Calculated properties

1. Cd2Te5Zn3 in Cm, Cu at the Cd position (CuCd) (site 2 of 2), 1 out of 6: vdW-DF3-opt1 calculated widest band gap in the vicinity of the Fermi level 0.729 eV, calculated HOMO-LUMO energy gap ΔEHL 0.000 eV; vs expt.: Cd0.4Zn0.6Te (alloy, zinc blende, F-43m): optical gap 1.7 eV (film, direct; thermally evaporated, annealed at 400 C in Ar, UV-VIS-NIR spectroscopy)
2. Ag4Lu in C2/m, neutral Lu on the Ag site (LuAg), supercell of 30 atoms, under silver-rich conditions: DFT-r2SCAN defect formation energy 1.7 eV
3. MgO3V in Cmcm, Zn at the vanadium position (Zn_V), x_Zn = 8.33%: DFT-PBEsol (remark: doubtful) calculated widest band gap in the vicinity of the Fermi level 0.454 eV
4. AgPd15Sn4 in P4/mmm: DFT-PBEsol DOS near EF (about ±0.4 eV) 0.647 states/eV per atom
5. Ag10In3Sb2Sn in Pm, neutral Sb vacancy (VSb) (next to 5 Ag, 2 In and 2 Sn), 32 atoms per supercell, pure elements as reference: DFT-HSE06 (remark: doubtful: it includes the strain energy of another functional's geometry) defect formation energy 0.7 eV
6. AlNi12Si3 in P4/mmm: DFT-HSE06 ΔHf -0.4 eV/atom
7. CdHg2ZnS4 in I-42m, boron substituting for zinc, 1 out of 4: DFT (LDA) calculated widest band gap in the vicinity of the Fermi level 0.263 eV, calculated HOMO-LUMO energy gap ΔEHL 0.000 eV
8. Y2Ni2Ga in Immm, (010) surface, 5.3 Å film: r2SCAN+rVV10 surface energy σ 1.6 J/m²